DFT results

tin-containing Σ = 7 (321)[-111] symmetrical tilt boundary in face-centred cubic Ir, 1.21 solute atoms per nm² by r2SCAN meta-GGA (remark: this method missed its lab check) => segregation energy at the most stable site, relative to the most stable site in bulk Ir (negative = bound) -0.79 eV